Li2CuPSe4 (I-4), (001) surface by DFT-r2SCAN -> γ_surf 0.32 J/m^2
Sn7CrSr8O24(100) surface (P-1, No. 2) by DFT-r2SCAN -> γ_surf 1.28 J/m^2
Be4ZnTe5(130) surface (I-4, No. 82) by DFT-r2SCAN -> γ_surf 0.57 J/m^2
Rb2Ta2WTeO12 (C2/m), (112) surface by DFT-r2SCAN -> γ_surf 1.14 J/m^2